Calculated properties

GGA-PBEsol predicts that the EuRu2As2 (101) surface in I4/mmm (d_slab = 3.9 Å) has an E_surf of 1.59 J/m2.
HSE06 hybrid DFT gives the point defect Co_Li in ilmenite-type LN (25% Co doping) (remark: doubtful) a computed width of the largest electronic gap close to E_F of 1.459 eV. Experiment gives undoped LiNbO3 (R3c) a band gap of 4.0 eV (approximate).
HSE06 hybrid DFT predicts that the point defect Hf_Nb (6-fold site) in LuAlNb2O8 in P1 (1/6 substitution) (remark: doubtful: two programs disagree under PBEsol) has an energy of substitution of 0.55 eV.
r2SCAN meta-GGA gives ordered Cd0.8Hg0.2Te in I-4m2 an electron band mass of 0.07 m₀.
HSE06 hybrid DFT predicts that the Zr2CoS4 (010) surface in Cm (d_slab = 8.9 Å) has a magnetic moment of 0.20 μB per atom.
GGA-PBEsol predicts that the Mn2CoSn (110) surface in F-43m (d_slab = 8.4 Å) has a vacuum work function of 4.44 eV.
WC gives the RhGe4 (10-10) surface in P3_121 (d_slab = 8.9 Å) (remark: doubtful: it includes the strain energy of another functional's geometry) an E_surf of 1.20 J/m2.
GGA-PBEsol gives a vanadium dopant on a niobium site in ordered Ta0.75Nb0.25Mo in P4/mmm (1/4 substitution) an energy of substitution of 0.27 eV.
r²SCAN+SOC gives the (110) surface of Hf4VN4 in I4/m (14.6 Å film) (remark: doubtful: it includes the strain energy of another functional's geometry) an E_surf of 2.89 J/m2.
HSE12s predicts that the Sc3SeS2 (100) surface in Immm (d_slab = 5.5 Å) has a computed VBM–CBM gap of 0.00 eV.
PBEsol+DMFT predicts that the point defect Mn_Fe in Ruddlesden-Popper Sr3Fe2O6 (1/8 substitution) (remark: not the ground state) has a maximum dynamically screened moment of a d shell in the paramagnetic state of 4.636 μ_B and a maximum equal-time d-shell moment of 4.671 μ_B.
r2SCAN meta-GGA predicts that Zr substituting for Ta in Ta3Ru in Pm-3n (1 in 24) has a cell parameter a of 5.144 angstrom, an avg. dopant–NN distance (14 neighbors) of 3.013 angstrom and a relative variation of the volume per atom of 0.577 %.
PBEsol+D3(BJ) predicts that the (11-20) surface of Sr3NBi in P63/mmc (14.5 Å film) has a vacuum work function of 1.40 eV.
r²SCAN+D3(BJ)-ATM+SOC predicts that the neutral point defect V_La in LaPd5Al2 in I4/mmm (32-atom supercell, referenced to the pure elements) (remark: doubtful: it includes the strain energy of another functional's geometry) has a formation enthalpy of 4.40 eV.
DFT-LDA gives Sn2Ge5Se3Te4 in P1 a computed HOMO-LUMO gap of 0.030 eV.
rev-vdW-DF2 gives the point defect Ga_Al in Pt3Al in Pm-3m (1/8 substitution) a density of states within about 0.4 eV of the Fermi energy of 0.580 states/eV per atom.